Task: estimate the optB88-vdW//rev-vdW-DF2 result for O₂* on CO-precovered Ru(0001), 9.8 CO nm⁻² (1.02 nm² cell) (remark: the same calculation in rev-vdW-DF2 missed its lab check on clean surfaces).
Answer: Ead (negative = bound) -1.90 eV

Task: estimate the rev-vdW-DF2 result for atomic I on the (111) facet of Rh precovered with 2.5 N,N′-dimethylacetamidinate ligands per square nanometre (1.57 nm² cell, Me-amd: N,N'-dimethylacetamidinate) (remark: this method missed its lab check on clean surfaces).
Answer: Ead (negative = bound) -3.43 eV